Calculated properties

Crystal & Space group & System & Method & Remark & Result \\
\hline
monoclinic HfO2 & P21/c & Sn on Hf's site next to Zr on Hf's site, charge -1, spin 1/2, about C1 symmetry, nucleus: Sn with 6 O at 2.07 to 2.36 Å, part of the defect and with the most spin & DD-PBE0 on HSE06 geometries & this charge is never the stable one & net spin on the atom (in its Voronoi cell) 0.404 electrons \\
hexafluorobutadiene adsorbed on W(110), with half a layer of O in threefold hollows (2×1) & - & coverage 0.88 per nm², intact & r2SCAN+rVV10 & - & net Bader charge on the adsorbate -0.94 e; work function change on adsorption 0.36 eV \\
Si-O bond cleavage of cluster Si(CH$_2$OH)(OH)$_2$-OSiH$_3$ (modelling a low-k film or a silane monolayer) by aqueous H$_3$PO$_4$ & - & 3 further explicit waters, etchant at 1 mol/L, associative path & ωB97M-V/SMD//B3LYP-D4 & this method missed its lab check & gas-phase electronic part of the Gibbs energy barrier at 25 °C -105.4 kJ/mol; continuum solvation part of the Gibbs energy barrier at 25 °C 93.1 kJ/mol; zero-point part of the Gibbs energy barrier at 25 °C 10.7 kJ/mol; thermal enthalpy part of the Gibbs energy barrier at 25 °C -8.4 kJ/mol; entropic (-TΔS) part of the Gibbs energy barrier at 25 °C 74.3 kJ/mol \\
SiMe3(NHSiMe3) adsorbed on fluorinated bixbyite In2O3(111), with 3.4 bridging F per nm² & - & coverage 0.56 per nm², intact & r2SCAN+rVV10 & - & net Bader charge on the adsorbate 0.15 e; vacuum level shift on adsorption -0.71 eV \\
H-covered diamond(111) with one H per top C site & - & ordered monolayer of the alkyne C14H26 (C-H* + R-C≡CH → C-CH=CHR*, R = dodecyl), 3.65 molecules per nm², 1 per cell & r2SCAN+rVV10 on rev-vdW-DF2 geometries & this kind of calculation missed its lab check; such changes were mostly too negative & change in work function on coating (the step in the vacuum level, with no band bending) -0.43 eV \\
SiH$_4$* → SiH$_3$* + H* on F-precovered, Si-terminated tetragonal WSi$_2$(112) (16.9 F/nm²) & - & 1.24 nm² cell & r2SCAN+rVV10//rev-vdW-DF2 & the same calculation in rev-vdW-DF2 missed its lab check on clean surfaces' barriers; the surface itself rearranges; the layer has a lower arrangement that the search missed; the layer rearranges into a higher form than its reference, and a lower one may exist; may include a further rebuilding of the surface & activation barrier from the adsorbed reactant 1.75 eV \\
gaseous Cr(C11H12O)(CO)3 (C11H12O has SMILES C=C(C)C1Cc2ccccc2O1) & - & from the crystal with space group P43212, 8 formula units per primitive cell & rev-vdW-DF2 & - & dipole moment 6.36 D; mean Cr-C bond length 2.090 Å \\
gaseous ZrF2Cl & - & name: chlorodifluorozirconium & G0W0@ωB97X-D3(BJ)//ωB97X-D3(BJ) & not checked against measurements & binding energy of occupied level 13 (counted from the highest, with levels of like energy grouped) 40.0 eV \\
SiCl$_2$ on Si-precovered (13.4 nm⁻²) Ni-terminated δ-Ni$_2$Si(100), b<a<c & - & 1.05 nm² cell & rev-vdW-DF2 & this method missed its lab check on clean surfaces; the surface itself rearranges; the layer rearranges into a higher form than its reference, and a lower one may exist & adsorption energy (negative if bound) -2.41 eV; change in adsorption energy from the clean surface (positive if weaker) 0.29 eV \\
a-GeSe & - & reaction Ge-Se + HF → Ge-F + H-Se of one molecule with one Ge-Se bond, at one 2.37 Å bond picked as typical, with the attacked Ge bonded to 2 Se and 2 Ge, and the leaving Se to 2 Ge at an angle of 107° to the bond & r2SCAN+rVV10 & this method missed its lab check on reaction energies; a learned potential made the glass & free energy of reaction (each gas at 1 bar, 25 °C) 0.85 eV; free energy of reaction (each gas at 1 bar, 400 °C) 1.38 eV; free energy of reaction (each gas at 1 bar, 900 °C) 2.07 eV \\
interstitial O in amorphous InGaZnO4 & - & mean over sites & HISS & a learned potential made the glass; not checked against measurements; it may sooner change its charge at most sites; a lower hop is often missed & lowest single-hop barrier (charge 0, the O-O bond passes to another pair of O) 1.64 eV \\
cubic BN & F$\bar{4}$3m & $\mathrm{Cr_{B}}$, charge +1, spin 1, about Td symmetry, nucleus: Cr with 4 N at 1.77 Å, part of the defect and with the most spin & DD-PBE0 on HSE06 geometries & - & net spin on the atom (in its Voronoi cell) 1.955 electrons \\